Crystal & Symmetry & Case & Method & Remark & Result \\
\hline
CaGaAsO & P63mc & - & r2SCAN+D4 & - & calculated minimum direct band gap 2.272 eV \\
tetragonal HgCd$_3$S$_3$Se & P4/mmm & - & PBEsol & - & calculated E$_{gap}$ 0.0 eV \\
Cs4BiSbO5 & Cm & - & PBEsol & - & volume 27 Å3/atom \\
orthorhombic Co$_5$Ru$_3$ & Pmm2 & - & BEEF-vdW & - & D(E) averaged from about 0.2 eV below to about 0.2 eV above E$_F$ 1.149 states/eV per atom; electron spin polarization in an energy window around E$_F$ 4.71 %; max. atomic spin moment m$_s$ 1.608 μB \\
tetragonal TlAuPd$_2$ & P4/mmm & - & r2SCAN & - & density 14.60 g/cc; nearest-neighbor distance averaged over all atoms 2.839 Å \\
Ba2SnTeS6 & Pmn21 & - & r2SCAN & - & volume 27 Å3/atom \\
orthorhombic NbNa$_3$S$_2$Se$_2$ & Cmm2 & - & vdW-DF-C09 & - & volume 41 Å3/atom \\
monoclinic GaB$_3$N$_2$Sb$_2$ & Pm & - & LDA (VWN) & - & D(E) averaged from about 0.2 eV below to about 0.2 eV above E$_F$ 0.262 states/eV per atom \\
tetragonal ordered Cd$_{0.25}$Hg$_{0.75}$S & I$\bar{4}$2m & - & MS2 & doubtful: the gap is so narrow that the bands may be crossed or inverted & calculated E$_{gap}$ 0.1 eV \\
tetragonal HfLa$_2$O$_2$ & I4/mmm & - & r2SCAN & - & heat of formation -1.9 eV/atom \\
tetragonal AgAu$_3$ & I4/mmm & - & r2SCAN+SOC & - & volume 17 Å3/atom \\
tetragonal HgCd$_2$MgS$_4$ & I$\bar{4}$2m & -0.8% uniaxial strain along [100] & HSE06 & - & lowest photon energy hν with α ≥ 10 μm⁻¹ 3.688 eV; reflectance at 589 nm 17.22 %; 589 nm refractive index 2.418; 589 nm extinction coefficient 0.005; 193 nm refractive index 2.503; 193 nm extinction coefficient 1.121 \\
Cu3Si2GeP6 & C2 & - & LDA & - & D(E) averaged from about 0.4 eV below to about 0.4 eV above E$_F$ 0.323 states/eV per atom \\
tetragonal NiRh$_6$Co & I4/mmm & - & PBEsol & - & heat of formation 0.1 eV/atom \\
Fe3AlSiGe & P4/nmm & - & MS2 & - & D(E) averaged from about 0.4 eV below to about 0.4 eV above E$_F$ 0.442 states/eV per atom \\
K2TaI6 & Fm-3m & - & SCAN & doubtful: it includes the strain energy of another functional's geometry & heat of formation -1.1 eV/atom \\